Calculations on BiIrLiAsO<sub>6</sub> (R3, rhombohedral) with MACE-MPA-0 (machine-learned potential) (remark: doubtful: the cell and its end members may not have kept one structure) yield a mixing enthalpy with respect to R3 LiIrBi<sub>2</sub>O<sub>6</sub> and R3 LiIrAs<sub>2</sub>O<sub>6</sub> of -11.97 meV/atom.